First-principles data

## tetragonal SnPd15La16Sb32 (space group I-42m), element: Sn
r²SCAN+rVV10, calibrated results
¹¹⁹Sn isomer shift: 1.73 mm/s